{"formula": "zinc blende Si0.5Ge0.5", "case": "S dopant on a Si site (S_{Si}), atomically ordered alloy, net charge +2, point symmetry -43m", "xc": "RPBE at r²SCAN's lattice", "average S–Ge bond length (4 bonds of the defect S, 64-site supercell, single k-point) [angstrom]": 2.515}